According to GGA-PBE, ZnCuS2 (space group Pmc21, #26) has a DOS within ~0.2 eV of E_F of 0.670 states/eV per atom.

According to DFT-LDA, the (001) surface of C54 TiSi2 (space group Fddd) (8.5 Å film) has a DOS within ~0.2 eV of E_F of 0.735 states/eV per atom.

According to WC, NiCoFe2 (space group P4/mmm, #123) has a DOS within ~0.2 eV of E_F of 1.411 states/eV per atom, a ⟨v_F⟩ of 2.363 10⁵ m/s, a DOS spin polarization near E_F of 39.85 % and a largest on-site spin moment of 1.953 μ_B.

According to r2SCAN+rVV10, a (10-10)-oriented Nb2TaC3 surface (space group P-3m1, #164) (10.9 Å film) has a DOS within ~0.2 eV of E_F of 0.348 states/eV per atom.

At the GGA-PBEsol level, RuFe2 (space group Fmmm) shows a DOS within ~0.2 eV of E_F of 1.050 states/eV per atom, a ⟨v_F⟩ of 3.310 10⁵ m/s, a DOS spin polarization near E_F of 17.51 % and a largest on-site spin moment of 2.635 μ_B.

At the GGA-PBE level, SnInAu (space group I4mm, #107) shows a DOS within ~0.2 eV of E_F of 0.532 states/eV per atom and a ⟨v_F⟩ of 9.455 10⁵ m/s.

According to DFT-LDA, a (11-20)-oriented Si2CGe surface (space group P3m1, #156) (5.2 Å film) has a DOS within ~0.2 eV of E_F of 0.252 states/eV per atom.

At the DFT-LDA level, a (010)-oriented PtTiSi2 surface (space group Pmc21, #26) (14.0 Å film) shows a DOS within ~0.2 eV of E_F of 0.632 states/eV per atom.

According to PBEsol+SOC, a slab model of the (0001) surface of ruthenium (about 9 Å thick, with Mo for the outermost Ru) has a DOS within ~0.2 eV of E_F of 0.914 states/eV per atom.

At the r²SCAN level, YLa (space group R3m, #160) shows a DOS within ~0.2 eV of E_F of 1.454 states/eV per atom.

According to GGA-PBE, a (100)-oriented rutile iridium oxide surface (11.2 Å film) has a DOS within ~0.2 eV of E_F of 0.769 states/eV per atom.

According to r²SCAN, a (110)-oriented TiW2Ta2C5 surface (space group I4/mmm, #139) (6.6 Å film) has a DOS within ~0.2 eV of E_F of 0.511 states/eV per atom.

According to rev-vdW-DF2, a sheet of Ge2Si (space group I4/mmm) (4 layers) (remark: doubtful: the k-mesh, or the interpolation on it, may be too coarse) has a DOS within ~0.2 eV of E_F of 0.418 states/eV per atom.

According to PW91, a (11-20)-oriented hexagonal tungsten mononitride surface (space group P-6m2, #187) (5.7 Å film) (remark: doubtful) has a DOS within ~0.2 eV of E_F of 0.355 states/eV per atom.

At the r²SCAN level, CoNiSi2 (space group Pmn21) shows a DOS within ~0.2 eV of E_F of 0.301 states/eV per atom.

According to GGA-PBE, a slab model of the (110) surface of GaCo (about 12 Å thick, with Ti for the outermost Ga) has a DOS within ~0.2 eV of E_F of 0.844 states/eV per atom.

At the GGA-PBEsol level, a (010) film of ZrNi (about 15 Å thick) shows a DOS within ~0.2 eV of E_F of 0.885 states/eV per atom.

At the GGA-PBE level, a (10-10)-oriented hexagonal close-packed titanium surface (7.6 Å film) shows a DOS within ~0.2 eV of E_F of 1.772 states/eV per atom.

According to r²SCAN, a slab model of the (010) surface of Nb2As3P (about 8 Å thick (on the ordered crystal's own axes), with Bi for the outermost As) has a DOS within ~0.2 eV of E_F of 0.459 states/eV per atom.

At the revPBE level, a (10-10)-oriented Ti3CN2 surface (space group P-3m1, #164) (10.4 Å film) shows a DOS within ~0.2 eV of E_F of 0.381 states/eV per atom.

At the GGA-PBE level, a (100)-oriented PdPt surface (space group C2/m, #12) (13.7 Å film) shows a DOS within ~0.2 eV of E_F of 2.151 states/eV per atom.

According to GGA-PBEsol, a (100)-oriented AgCo3 surface (space group Pmmn, #59) (4.1 Å film) has a DOS within ~0.2 eV of E_F of 1.100 states/eV per atom, a DOS spin polarization near E_F of -70.74 % and a largest on-site spin moment of 1.895 μ_B.

At the WC level, a (111)-oriented cobalt surface (space group Fm-3m, #225) (18.0 Å film) shows a DOS within ~0.2 eV of E_F of 1.070 states/eV per atom, a DOS spin polarization near E_F of -70.84 % and a largest on-site spin moment of 1.759 μ_B.

According to GGA-PBEsol, a (101)-oriented Fe2BaP2 surface (space group I4/mmm, #139) (10.8 Å film) (remark: doubtful) has a DOS within ~0.2 eV of E_F of 0.843 states/eV per atom.